LAK on r2SCAN geometries run on non-crystalline In-Ga oxide of metal composition In:Ga = 1:2, O atom (bonded to 2 In and 1 Ga; 3.76 Å from the defect) at interstitial H (charge +1; as a hydroxyl; nearest metals Ga at 2.4 Å, In at 2.8 Å, Ga at 2.8 Å, In at 3.0 Å and Ga at 3.1 Å) (remark: such values missed their lab check; a learned potential made the glass) finished: ¹⁷O quadrupole coupling constant (C_Q) = 4.93 MHz
rev-vdW-DF2 run on pristine β-Si3N4(0001), band of the antisymmetric C-H stretch of CH3 bonded to Si (the lower in wavenumber of 2 such; one mode per cell) at the reacting site after the step SiMe3(NMe2) → SiMe3* + NMe2*, simulation cell of 1.5 nm² (remark: the product may have lower forms) finished: mean bond length ⟨r⟩ of the stretching bonds = 1.104 angstrom
HSE06 on r2SCAN geometries run on cubic silicon carbide (F-43m), vanadium on the silicon sublattice at the Si-core Lomer dislocation, Burgers vector 1/2⟨110⟩, line along ⟨110⟩, glide plane (001), core structure: 5/7 ring, one defect per 12.3 Å of line (remark: not checked against measurements; the crystal between the cell's cores is strongly sheared) finished: stable q (core site, EF − EV = Eg/2) = 0.00 e, equilibrium charge state q in the bulk for EF = E_VBM + Eg/2 = 1 e, core-site defect level (+1/0) above bulk Ev = 0.72 eV, core-site defect level (0/-1) above bulk Ev = 1.71 eV, charge transition level ε(+1/0) in the bulk, relative to the VBM = 1.16 eV, charge transition level ε(0/-1) in the bulk, relative to the VBM = 2.08 eV
LAK on r2SCAN geometries run on In-Ga-Zn oxide (amorphous, 1:4:1 metal atomic ratio), In atom (with a share of the trapped electrons; neighbours O at 2.08, 2.11, 2.26 and 2.34 Å; nearest metal Ga at 2.62 Å; 5.64 Å from the defect) at interstitial H (charge -1; as a hydroxyl; nearest metals Zn at 2.4 Å, Ga at 2.4 Å, Ga at 2.4 Å, Ga at 2.5 Å and Ga at 2.7 Å) (remark: such values missed their lab check, which had only other elements; a learned potential made the glass; metals trap two of the electrons, and in HSE06 such forms are almost never as stable as charge +1; includes a lasting rearrangement of the glass) finished: ¹¹⁵In NQCC (C_Q) = -324 MHz, EFG asymmetry parameter η = 0.76
LAK on r2SCAN geometries run on In-Ga-Zn oxide (amorphous, 1:2:1 metal atomic ratio), In atom (bonded to 6 O; to 5 O without the defect; 3.80 Å from the defect) at interstitial H (charge -1; as a hydroxyl; nearest metals Zn at 2.3 Å, Zn at 2.4 Å, Zn at 2.6 Å, Ga at 2.8 Å and Ga at 3.5 Å) (remark: such values missed their lab check, which had only other elements; a learned potential made the glass; metals trap two of the electrons, and in HSE06 such forms are almost never as stable as charge +1; includes a lasting rearrangement of the glass; the sign means little, as η is near 1) finished: ¹¹⁵In NQCC (C_Q) = 190 MHz
r2SCAN+rVV10 run on antipolar orthorhombic Pbca Hf0.5Zr0.5O2 with cation fractions of 6.25% aluminum and 3.12% tungsten, zero pressure, one Zr15Hf14Al2WO64 SQS (remark: not checked against measurements) finished: energy above the polar orthorhombic phase (Pca2_1) = 1.0 meV per formula unit
rev-vdW-DF2 run on reaction Rh(cyclo[CH2CH2CHCHCH2CHCHCH])(EtCp)* → Rh(EtCp)* + cyclo[CH2CH2CHCHCH2CHCHCH]* on Rh(100) (remark: this method missed its lab check; a bond is so stretched that an adsorbate may be little more than its pieces; close to its periodic image, so may depend on the cell's size; the barrier may be far too high, as the path may not begin at the reactant's lowest pose; the path may not begin at the reactant's pose; DFT didn't follow the whole path; the saddle is mainly another motion than the bond's breaking) finished: energy barrier for the surface reaction from the adsorbed initial state = 0.61 eV
PBEsol on HSE06 geometries run on α-quartz silica, Hf_Si-Zr_Si, charge +1, spin 1/2, about C1 symmetry, nucleus: Si with 4 O at 1.59 to 1.63 Å, 3.53 Å from the atom with the most spin (remark: the isotropic part lacks core polarization) finished: isotropic hyperfine constant a(²⁹Si) = 5.35 MHz, silicon-29 dipolar hyperfine coupling constant (A∥ − A_iso)/2 = -0.48 MHz
PBEsol on r2SCAN geometries run on Ti3AlC(001)/a-HfO2/Ti3AlC(001) stack, Al on Hf's site (2.9 Å into the amorphous HfO2 from the electrode's outer plane; nearest its centre are Al at 0.0 Å, O at 1.7 Å and O at 1.8 Å) in a stack (remark: atoms' shifts narrowly missed their lab check; one small model of the interface; includes a wider rearrangement of the stack; the stack's own moments are left out) finished: defect-induced O 1s core-level binding-energy shift without final-state effects, for an individual atom 1.7 Å from the defect centre = -0.12 eV, defect-induced initial-state O 1s binding-energy shift for one atom 1.8 Å from the defect center (3rd highest value among 3 site types at that distance) = 0.07 eV, defect-induced O 1s BE shift without final-state effects (one atom 1.8 Å from the defect center, 2nd highest signed value of the 3 site types there) = 0.15 eV, initial-state O 1s core-level shift (CLS) in binding energy due to the defect for a single atom at 1.8 Å from its centre (highest in value of 3 inequivalent sites there) = 0.56 eV, defect-induced initial-state Hf 4f binding-energy shift for one atom 3.1 Å from the defect center (lower-valued of 2 site types at that distance) = 0.18 eV, defect-induced Hf 4f XPS binding energy shift in the initial-state approximation for the one atom of the higher-valued of 2 types located 3.1 Å from the center of the defect = 0.41 eV
LDA run on perovskite BaZrO3 with 2 interstitial H and 1 Ba vacancy in 8 formula units, lowest arrangement found, stress-free, space group Pmm2, pseudocubic axes a ≤ b ≤ c, single domain at 0 K and fixed strain (remark: the same calculation in r2SCAN+rVV10 missed its lab check; a very soft mode makes the permittivity uncertain along one axis) finished: isotropic average of the static dielectric tensor = 38.3, a-axis static dielectric constant = 42.4, static relative permittivity along the b axis = 33.6, c-axis static κ = 38.9
PBEsol on rescaled r2SCAN geometries run on orthorhombic titanium monosilicide (Pnma), freestanding 1.45-nm-thick (010)-oriented thin film, at 300 K, for charge transport in the [001] direction in a slab of 8 atomic planes (remark: not checked against measurements) finished: G_ball/W (ΔEF = -0.2 eV) = 4.68 G₀/nm, G_ball/W (ΔEF = -0.1 eV) = 3.61 G₀/nm, G_ball/W (ΔEF = +0.1 eV) = 6.12 G₀/nm, G_ball/W (ΔEF = +0.2 eV) = 7.59 G₀/nm
r2SCAN run on rutile titanium dioxide (P4_2/mnm), Ir_Ti, total spin moment of 3 μB in the +2 charge state and 2 μB in the +1 charge state (remark: depends on the cell's size; this method missed its lab check) finished: transition level ε(+2/+1) measured from the VBM = 0.57 eV, transition level ε(+2/+1) measured down from the CBM = 1.64 eV
rev-vdW-DF2 with HSE06 band edges run on cubic dysprosium oxide (Ia-3), Zn_Dy, substitutional 8a site bonded to 6 O, mean bond length at the site 2.28 Å, atoms exchanged with the pure elemental phases (remark: a lower state may be missing; the guest's 4f shell is frozen; not checked against measurements) finished: E_form (EF at midgap) = 6.52 eV, favored charge state for the Fermi level at the gap center = -1 e
r2SCAN run on non-crystalline Ga-Zn oxide of metal composition Ga:Zn = 1:2, Zn atom (bonded to 4 O; 3.47 Å from the defect) at an O vacancy holding one H (charge -1; as H on metal; the missing O was bonded to 1 Ga and 2 Zn; nearest metals Zn at 1.4 Å, Ga at 1.6 Å, Zn at 2.3 Å, Zn at 3.2 Å and Zn at 3.3 Å) (remark: such values missed their lab check; a learned potential made the glass; metals trap two of the electrons, and in HSE06 such forms are almost never as stable as charge +1) finished: ⁶⁷Zn quadrupole coupling constant (C_Q) = -18.4 MHz, EFG asymmetry parameter η = 0.84
HSE06 run on cubic Y2O3 (Ia-3), N on O's site next to Si on Y's site, in its lowest form at each charge (remark: not checked against measurements) finished: hydrostatic strain-induced shift in formation energy for charge state q = -2 at ΔV/V = -1.5%, with EF at the valence band maximum = 35 meV, hydrostatic strain-induced shift in formation energy for charge state q = -2 at ΔV/V = +1.5%, with EF at the valence band maximum = -43 meV, E_f(ε) − E_f(0) for charge state q = -2 with EF at the VBM, biaxial strain ε = -2% in the (001) plane, most favorable orientation = -65 meV, E_f(ε) − E_f(0) for charge state q = -2 with EF at the VBM, biaxial strain ε = +2% in the (001) plane, most favorable orientation = -200 meV, formation enthalpy change of the defect in charge state -2 with uniaxial loading along [110] to -1% strain, preferred orientation, Fermi energy at the valence-band edge = -73 meV, formation enthalpy change of the defect in charge state -2 with uniaxial loading along [110] to +1% strain, preferred orientation, Fermi energy at the valence-band edge = -99 meV
r2SCAN on r2SCAN+rVV10 geometries run on hydroxylated monoclinic HfO2(-111), with 2.3 terminal OH, 2.3 bridging OH and 2.3 H2O per nm², C atom (in C4H10AlO; bonded to H, O and 2 C) of the adsorbed product of the step O-H* + AlMe2(OiPr) → O-AlMe(OiPr)* + CH4, coverage 0.76 per nm² (remark: the product may have lower forms) finished: Bader atomic charge q(C) in the electronic ground state = 0.54 e, final-state Bader charge of C, including the core-hole charge = -0.56 e, extra electrons in the adsorbate's Bader volumes with the core hole relative to the ground state (overestimate of charge transfer) = 0.14
dielectric-dependent r2SCAN hybrid on r2SCAN geometries run on hexagonal zinc oxide (P6_3mc), Cd_Zn at an a-type edge threading dislocation, Burgers vector 1/3⟨11-20⟩, line along [0001], glide plane (1-100), core structure: 8 ring, one defect per 10.4 Å of line (remark: the same calculation in r2SCAN missed its lab check in Si) finished: dislocation binding energy of the defect with charge 0, positive if attractive = 0.94 eV
r2SCAN+rVV10//rev-vdW-DF2 run on WO2Cl2 adsorbed on Si-terminated tetragonal WSi2(112) precovered with 4.0 N(CH3)2 per nm², 1.24 nm² cell (remark: the same calculation in rev-vdW-DF2 missed its lab check on clean surfaces; the surface itself rearranges; the layer rearranges into a higher form than its reference, and a lower one may exist; it may split as it lands) finished: adsorption energy relative to that on the clean surface (positive = destabilized) = 1.35 eV
ωB97M-V/SMD//B3LYP-D4 with no outer waters run on aqueous conversion of [Sr(HSO4)(H2O)7]⁺ (square antiprismatic, singlet, ligand bound by 1 sulfuryl O, protonated at sulfuryl O) to [Sr(HSO4)(H2O)6]⁺ (dodecahedral, singlet, ligand bound by 2 sulfuryl O, protonated at sulfuryl O), balanced by liquid water; ligand, in any protonation state: sulfate (remark: not checked against measurements) finished: ΔG⦵ at 25 °C = 1.9 kJ mol⁻¹
LDA run on perovskite SrTiO3 with 2 Sr replaced by Pb in a supercell of 8 formula units, 1 SQS cell, unstressed, sp. gr. Pm, apc ≤ bpc ≤ cpc (remark: not checked against measurements; the cell is polar, so this may be a frozen ferroelectric's response; omits the quantum motion that keeps real SrTiO3 non-polar; includes local shifts around the defects) finished: ionic polarization P_ion (nominal charges) = 15.7 μC/cm2
ωB97M-V//ωB97X-D3(BJ) run on vapor-phase abstraction reaction of Zn(C2H5)2 with oxygen atoms producing Zn(CH3CH)(C2H5) and OH finished: Eckart tunneling correction factor for the highest transition state at 100 °C = 1, Eckart tunneling correction factor for the highest transition state at 200 °C = 1, Eckart tunneling correction factor for the highest transition state at 300 °C = 1, Eckart tunneling correction factor for the highest transition state at 400 °C = 1
transition-state theory on r2SCAN+rVV10 run on isolated Cu adatom on Al(111) with 25% Bi in the top layer (remark: not checked against measurements; the adatom is metastable, as it's lower once it enters or rearranges the surface; the adatom is partly embedded, or the surface buckles under it; the added element's arrangement is assumed; the prefactor is assumed, and may be tenfold off) finished: exchange frequency per pathway with a surface atom at 25 °C = 2e+11 s⁻¹
LC-ωPBE-D3(BJ)/SMD//B3LYP-D4 run on the aqueous cleavage of the Hf-N bond of HfF3-NH2 (a cluster model of the oxidised surface of a nitride of Hf) by water, 3 further explicit waters, in pure water, hydrolysis (remark: this method missed its lab check; the metal has fewer neighbors than in many solids, so may react far more easily than its film; the metal may hold too few waters; ωB97M-V's barriers on metals are below measured ones) finished: activation free energy at 25 °C (largest rise from the reactants or any earlier minimum) = 49.5 kJ mol⁻¹, log₁₀(k_TST/s⁻¹) per bond (pure H₂O, 25 °C) = 4.1
RPBE//rev-vdW-DF2 run on reaction Ni(Cp)* → Ni(cyclo[CCHCHCHCH])* + H* on Si-terminated NiSi2(111) precovered with 15.6 Ni per nm², A = 1.15 nm² finished: energy barrier for the surface reaction from the adsorbed initial state = 1.33 eV, reverse activation barrier from the separately adsorbed products = 0.21 eV
PBEsol run on wurtzite indium nitride (P6_3mc), As_N, neutral charge state (remark: the host's gap nearly or wholly closes in this functional) finished: longitudinal force constant ΦL(As–In) for the 3 In atoms nearest to As = 9.5 eV/Å², k_stretch(As–In) for the 4th nearest In = 8.4 eV/Å²
r2SCAN run on tetragonal zirconium trialuminide (I4/mmm), freestanding 5.38-nm-thick (001)-oriented thin film, D0₂₃-type film of 37 atomic planes, Al termination on both sides, surface cut 2.14 Å above the first Al/Zr plane beneath, T = 300 K, I ∥ [010] (remark: not checked against measurements) finished: ballistic conductance per unit width = 30.1 G₀/nm, ballistic Landauer conductance per cross-sectional area G/A = 0.433 ×10¹⁵ S/m², ballistic conductance per area normalized to the bulk value = 0.996, conductivity relative to bulk at the same constant relaxation time = 0.935
r2SCAN run on non-crystalline Ga2O3, O atom (bonded to 3 Ga; 3.10 Å from the defect) at interstitial H (charge +1; as a hydroxyl; nearest metals Ga at 2.4 Å, Ga at 2.4 Å, Ga at 2.8 Å, Ga at 3.0 Å and Ga at 3.3 Å) (remark: such values missed their lab check; a learned potential made the glass) finished: ¹⁷O quadrupole coupling constant (C_Q) = 5.49 MHz, EFG asymmetry parameter η = 0.05
PBEsol run on Pca2₁ HfO2 with 6.25% Sc on cation sites, compensated by vacancies on 1.56% of O sites, (001) epitaxial film, +1% biaxial strain, alloy modeled by one Hf30Sc2O63 SQS, polarization reversal of 32 formula units along the lowest path found without constraints (remark: not checked against measurements; the path passes a structure below both polar states) finished: polarization switching barrier = 31.0 meV per formula unit
r2SCAN+rVV10 run on hydrogenated amorphous silicon, with 10% H (modelled as H12Si108), reaction Si-Si + HCl → Si-Cl + H-Si of one molecule with one Si-Si bond, lowest found in a search over such bonds (remark: this method missed its lab check on reaction energies; a learned potential made the glass; some cells of the glass have a lower form) finished: energy change on reaction, starting from the free gas and the gas-free glass (negative when favoured) = -1.74 eV
PW6B95-D3(BJ)//ωB97X-D3(BJ) run on metathesis reaction VOCl3 + SiH2I2 → VOCl2I + SiH2ClI in the gas phase (remark: not checked against measurements) finished: Δ‡H at 298 K (singlet PES, referenced to separated reactants) = 82.5 kJ mol⁻¹
r2SCAN+rVV10 run on Ca-doped tetragonal (P42/nmc) Hf0.75Zr0.25O2 with Ca on 6.25% of cation sites and compensating vacancies on 3.12% of O sites, zero pressure, one Hf23Zr7Ca2O62 SQS (remark: the tetragonal cell is distorted, and is tetragonal only on average) finished: average Born effective charge of Ca = 2.54 e, average Born effective charge of Hf = 5.20 e, average Born effective charge of Zr = 5.30 e, average Born effective charge of O = -2.61 e
HSE06 run on HZO (Pc), C_O-Sc_Hf, polar orthorhombic phase, Hf and Zr in alternate (001) planes, charge +2, spin 1/2, on the O site with 1 Hf and 2 Zr at a mean 2.11 Å, about C1 symmetry, nucleus: Zr with 6 O at 2.02 to 2.35 Å and 1 C at 2.22 Å, 2.22 Å from the atom with the most spin (remark: the isotropic part is numerically unsure by about 3 MHz; the isotropic part lacks core polarization) finished: a_iso(⁹¹Zr) = -0.50 MHz